a test of r2SCAN's magnetic order (no splitting calculated) gives Mn2OCl2 (space group P-3m1) a HSE06 mean altermagnetic band splitting of 0.000 eV. r2SCAN meta-GGA predicts that FeNiRh3Sn (space group I4/mmm) has a net magnetic moment μ of 1.0 μB/atom. r2SCAN meta-GGA predicts that Sr5TlAl5 (space group P-6m2) has a formation enthalpy of -0.3 eV atom⁻¹. r2SCAN meta-GGA predicts that RbPt3Hg5 (space group P6/mmm) has a net magnetic moment μ of 0.0 μB/atom. r2SCAN meta-GGA predicts that RbTiO2F (space group Pmm2) has a shear modulus G of 32 GPa and an elastic modulus (E) of 80 GPa. r2SCAN+U predicts that CoMnTeO6 (space group P-42_1m) has an average volume per atom of 11 Å3/atom. r2SCAN+rVV10 gives K2PdI6 (space group P4/mnc) a density of 4.78 g/cc, a formation energy ΔEcp relative to the most competing phases of -1 meV/atom and a cohesive energy Ec of 2.52 eV atom⁻¹. r2SCAN+rVV10 predicts that Cs2KAs (space group P6_3/mmc) has a compression modulus of 14 GPa.